Calculated properties

Cu3Au-type Cu₃Pt by DFT-r2SCAN -> theoretical energy band gap 0.00 eV; vs lab value: band gap = 0 eV (ordered L1_2, metallic, no gap)
monoclinic AsGeS (space group C2/m) by DFT-HSE06 -> theoretical energy band gap 0.94 eV
trigonal LiNa₂Nb₃O₉ (space group P3c1) by evGW0 -> theoretical energy band gap 5.28 eV
rhombohedral BeK₄P₂ (space group R-3m) by DFT-HSE06 -> theoretical energy band gap 1.89 eV